We ran PBEsol on In4AlP4Sb (Imm2) ((001) biaxial strain, ε = +1.5%) and found that its cell volume per atom is 26.2 A^3/atom.